Computed values

mBEEF gives CdIn2SiAs3P in Cm (remark: doubtful: it includes the strain energy of another functional's geometry) an enthalpy of mixing ΔH_mix from the I-42m end members CdIn2SiAs4 and CdIn2SiP4 of 2.906 meV per atom.